We ran r²SCAN+rVV10//rev-vdW-DF2 on Ru(OH) adsorbed on Ru(0001) (remark: the same calculation in rev-vdW-DF2 missed its lab check) and found that its formation energy (against Ru(s), H2O(g) and H2(g)) is 0.45 eV.

We ran rev-vdW-DF2 on imidazole adsorbed on TiN(111), with a full layer of O in the places of the next N (not dissociated, surface concentration 1.08E14 cm-2) (remark: not checked against measurements; an idealized termination; a bond of the surface opens) and found that its adsorption energy (negative if bound) is -0.84 eV.

When the reaction CHOH* → CH* + OH* on W(110) is calculated with rev-vdW-DF2 (remark: not checked against measurements), the reaction energy (each species adsorbed separately) is -2.23 eV.

When the reaction Si-Si + HF → Si-F + H-Si of one molecule with one Si-Si bond in amorphous Si40O70 (SiOₓ, x = 1.75) (averaged over 3 representative bonds) is calculated with PBE0-D3(BJ) on r²SCAN+rVV10 geometries (remark: the same calculation in r2SCAN+rVV10 missed its lab check on reaction energies; the glass is a bond-switching model; many such bonds gave no path), the reaction energy (from the free gas and the empty glass, negative if favourable) is -0.68 eV.

We ran RPBE//rev-vdW-DF2 on the surface step SiH4* + Cl* ⟶ SiH3* + HCl* on NiSi2(111) terminated by Si (remark: not checked against measurements) and found that its reaction energy (each species adsorbed separately) is 0.64 eV.

When an In atom (bonded to 6 O; 3.81 Å from the defect) at interstitial H (charge -1; as a hydroxyl; nearest metals In at 2.6 Å, In at 2.6 Å, Zn at 2.7 Å, In at 2.7 Å and In at 2.9 Å) in amorphous indium zinc oxide with an atomic In:Zn ratio of 1:1 is calculated with HSE06 on r²SCAN geometries (remark: such values missed their lab check, which had only other elements; a learned potential made the glass; it may ionize in a larger cell; metals trap two of the electrons, and in HSE06 such forms are almost never as stable as charge +1), the quadrupole coupling C_Q of ¹¹⁵In is 138 MHz.

When the gas-phase reaction SiBr2I2 → SiBr2 + I2 is calculated with ωB97M-V//PBE0-D3(BJ) (remark: not checked against measurements), the reaction enthalpy at 298 K is 267.8 kJ/mol.

We ran LC-ωPBE-D3(BJ)/SMD//B3LYP-D4 on the aqueous oxidation of the Si-Si bond of SiH-Si across the dimer of a nine-atom cage cut from Si(100) and capped with H (a cluster model of silicon) by H2O2 (3 more waters included explicitly, 1 mol dm⁻³ etchant, oxidation proceeds stepwise) (remark: this method missed its lab check; the change with temperature is unreliable) and found that its log10 of the Eyring rate per bond in s⁻¹ (80 °C, 1 mol/L of etchant) is -9.1.

When CuO (P4_2/mmc, no. 131) is calculated with r²SCAN+rVV10//rev-vdW-DF2 (remark: not checked against measurements; open d shells are described poorly without a U), the harmonic enthalpy of formation at 298 K (from solid Cu and O2 gas at 1 bar) is -0.794 eV/atom.

When the reaction Al(CH3)3(g) → Al(CH3)2* + CH3* (dissociative adsorption) at two neighbouring rebonded atoms at a step's foot (bare Si and bare Si) on otherwise H-covered Si(001)-2×1 with rebonded SB steps (4.73 nm² cell) is calculated with r²SCAN+rVV10, the length of the new Al-Si bond in the product is 2.45 Å and the length of the new C-Si bond in the product is 1.89 Å.

When N_{i} in ordered In0.75Al0.25As (P-43m, no. 215) (alloy with ordered site occupancies) is calculated with DD-RSH-CAM (remark: a lower state may be missing; spin-orbit coupling matters here, and is left out; this method missed its lab check), the transition level above valence band (+1/0) is 0.36 eV, the transition level below conduction band (+1/0) is 0.80 eV, the transition level above valence band (0/-1) is 1.03 eV and the transition level below conduction band (0/-1) is 0.12 eV.

We ran PBEsol ΔSCF on r²SCAN+rVV10 geometries on a surface O atom (bonded to Hf, and to Ti of the adsorbate; 0.2 Å above the adsorbate-free surface's top heavy atom) beside intact adsorbed TiCl4 on amorphous HfO2 with 6.7 OH groups/nm² (adsorbate coverage of 0.84 per nm²) (remark: its lab check passed, but had no case like this; one small patch, and a learned potential made the glass; a bond of the surface opens) and found that its core-level O 1s binding energy (from the vacuum level of the adsorbate-free surface, calibrated to one measured line) is 534.86 eV and its core-level O 1s binding-energy shift (relative to the substrate's own line) is 0.35 eV.

We ran LDA on r²SCAN+rVV10 geometries on S_O at the 180° domain wall on (010) in polar orthorhombic Hf0.5Zr0.5O2 (space group Pca2_1) (with the tetragonal pattern reversed and the polar layers in register, which is locally Pbca, cations ordered in planes that alternate along c, charge 0, defect at (0.25, 0.75, 0.25) of the non-polar parent's cell, 3-fold O site, one defect per 53 Å² of wall) (remark: not checked against measurements) and found that its binding energy to the wall (positive if they attract) is 0.059 eV and its size of its energy difference between the two domains is 0.001 eV.

When the reaction BCl3(AsH3)(g) + e⁻ → BCl3⁺(g) + AsH3(g) + 2e⁻ is calculated with B2GP-PLYP-D3(BJ)//ωB97X-D3(BJ) (remark: not checked against measurements), the thermochemical threshold energy at 0 K is 11.40 eV.

When the reaction SiHCH3* → CH3* + SiH* on Si-terminated NbSi2(10-12) is calculated with r²SCAN+rVV10//rev-vdW-DF2 (remark: not checked against measurements), the reaction energy (each species adsorbed separately) is -0.22 eV.

We ran r2SCAN on an interstitial Cs atom in amorphous hydrogenated silicon carbonitride, a-SiCN:H, containing 39 at.% H (charge state +1, averaged over the lowest-energy site in each cell) (remark: this method missed its lab check; the glass is a bond-switching model) and found that its distance from Cs to its nearest atom is 2.78 Å.

We ran LAK on r²SCAN geometries on an O atom (bonded to 3 Ga; 3.53 Å from the defect) at an O vacancy holding two H (charge 0; as two H on metals; the missing O was bonded to 3 Ga; nearest metals Ga at 1.8 Å, Ga at 1.8 Å, Ga at 2.5 Å, Ga at 3.1 Å and Ga at 3.5 Å) in amorphous-phase Ga2O3 (remark: such values missed their lab check; a learned potential made the glass) and found that its quadrupole coupling C_Q of ¹⁷O is 5.60 MHz.

When an O atom (bonded to 2 In and 1 Ga; 2.68 Å from the defect) at an O vacancy (charge 0; the missing O was bonded to 1 Ga and 3 Zn; nearest metals Ga at 1.6 Å, Zn at 1.7 Å, Zn at 2.5 Å, Zn at 2.6 Å and Zn at 3.7 Å) in low-density a-InGaZnO4 (ρ = 5.24 g/cm³) is calculated with r2SCAN (remark: not checked against measurements; a learned potential made the glass; with the core hole its sign may differ), the initial-state O 1s binding-energy shift (relative to its element's mean in the defect-free film) is -0.01 eV and the initial-state O 1s binding-energy shift (relative to the same atom without the defect) is -0.13 eV.

When the band of the rock of CH3 bonded to Si (mixed with the antisymmetric Si-C stretch of CH3 bonded to Si; the 3rd highest in wavenumber of 3 such; 2 modes per cell) at the reacting site after the step O-H* + SiMe3(NMe2) → O-SiMe3* + HNMe2 on hydroxylated MgO(111), with 13.1 bridging OH per nm² (supercell cross-section 0.9 nm²) is calculated with r²SCAN+rVV10 (remark: such values missed their lab check in r2SCAN+rVV10; the product may have lower forms), the harmonic wavenumber (intensity-weighted mean) is 651 cm-1 and the harmonic wavenumber with D in place of H is 511 cm-1.

We ran ωB97X-D3(BJ) on gaseous Nb(NEt2) (name: (diethylamido)niobium) and found that its Nb-N distance is 1.957 Å.

When P21/c Hf0.5Zr0.5O2 with 18.8% of the cations replaced by Sc, charge-balanced by O vacancies at 4.69% site concentration (fully relaxed, single Hf13Zr13Sc6O61 SQS) is calculated with HSE06, the mean static permittivity (at fixed strain) is 17.3, the lowest principal static permittivity (at fixed strain) is 15.4, the middle principal static permittivity (at fixed strain) is 17.8 and the highest principal static permittivity (at fixed strain) is 18.8.

When a surface Rh atom (bonded to 9 Rh, and to C of the adsorbate; 0.1 Å above the adsorbate-free surface's top heavy atom; one of 3 alike) beside reacted COS (split into CO (on Rh) and S (on Rh)) on bare Rh(111) (coverage 1.01 per nm²) is calculated with r²SCAN+rVV10 (remark: other products may be lower), the shortest bond length Rh-Rh is 2.62 Å, the longest bond length Rh-Rh is 2.74 Å and the bond length Rh-C (to the adsorbate) is 2.06 Å.

When an isolated system of one neutral phosphorus atom and one neutral cobalt atom (lowest-energy electronic solution found, vs. two non-interacting atoms) is calculated with scalar-relativistic PBE0 (remark: not checked against measurements), the interaction energy (1.8 Å apart) is -1.357 eV and the interaction energy (2 Å apart) is -2.056 eV.

We ran ωB97X-D3(BJ) on the reactant complex of the gas-phase ligand exchange Ru(C2H5)Cp(CO)2 + AlCl3 → RuCpCl(CO)2 + Al(C2H5)Cl2 (singlet state) and found that its Ru-C distance (bond that the reaction breaks) is 2.14 Å, its Ru-C Mayer bond order (bond that the reaction breaks) is 0.92, its Al-Cl distance (bond that the reaction breaks) is 2.10 Å, its Al-Cl Mayer bond order (bond that the reaction breaks) is 1.15, its Ru-Cl distance (bond that the reaction forms) is 4.57 Å and its Ru-Cl Mayer bond order (bond that the reaction forms) is 0.00.

We ran B2GP-PLYP-D3(BJ)//ωB97X-D3(BJ) on the gas-phase dissociative ionization e⁻ + SiMe2(SMe) → SiMe2 + SMe⁺ + 2 e⁻ (remark: not checked against measurements) and found that its thermochemical threshold energy at 0 K is 11.87 eV.

When 3-atom Sn cluster on the Cu(100) surface (putative global minimum, unreacted with the surface) is calculated with RPBE (remark: the same calculation in r2SCAN+rVV10 missed its lab check), the binding energy per atom against isolated adatoms (positive if bound) is 0.12 eV, the energy to detach one atom as an isolated adatom is 0.22 eV and the binding energy per atom against free atoms (positive if bound) is 3.28 eV.

We ran r²SCAN+rVV10 on an adatom of Mg on free-standing monolayer 2H-WSe2 (remark: not checked against measurements) and found that its formation energy when neutral (from hcp Mg) is 1.55 eV.

We ran HSE06 on O_{i} in zinc-blende ZnS (minimum-energy geometry along the jump path) (remark: not checked against measurements) and found that its relaxation volume (charge -2, Fermi level at the valence band top) is 12.0 Å³ and its relaxation volume (charge -2, Fermi level at the conduction band bottom) is -8.3 Å³.

When CO* on Al-terminated θ-CuAl2(001) (cell cross-section 1.46 nm^2) is calculated with rev-vdW-DF2 (remark: the surface itself rearranges; lies above a mixture of thinner and denser layers in rev-vdW-DF2), the work function (2.7 per nm²) is 4.24 eV, the mean Bader charge per adsorbate (2.7 per nm²) is -2.61 e, the work function (9.6 per nm²) is 4.10 eV, the work function (16.4 per nm²) is 5.74 eV and the mean Bader charge per adsorbate (16.4 per nm²) is -1.34 e.

When CH4 adsorbed on Al-terminated Al3Ta(110) is calculated with rev-vdW-DF2, the zero-point energy change on adsorption is 0.02 eV, the net Bader charge on the adsorbate is -0.04 e, the work function change on adsorption (one adsorbate per 1.4 nm²) is -0.02 eV and the highest harmonic wavenumber of the adsorbate is 3053 cm-1.

We ran harmonic transition-state theory on optB88-vdW//rev-vdW-DF2 on CH2NH2* dissociation to CHNH2* + H* on Ni-terminated δ-Ni2Si(100) (cell axes ordered b < a < c) (remark: the same calculation in rev-vdW-DF2 missed its lab check on barriers) and found that its log10 of the forward rate constant in s⁻¹ (200 °C) is 5.0, its log10 of the forward rate constant in s⁻¹ (300 °C) is 6.5, its log10 of the forward rate constant in s⁻¹ (400 °C) is 7.5 and its log10 of the backward rate constant in s⁻¹ (300 °C, per site at unit coverages) is 9.2.

When the gas-phase dissociative ionization e⁻ + GeMe(OH) → GeMe + OH⁺ + 2 e⁻ is calculated with CCSD(T)//ωB97X-D3(BJ) (remark: not checked against measurements), the thermochemical threshold energy at 0 K is 17.36 eV.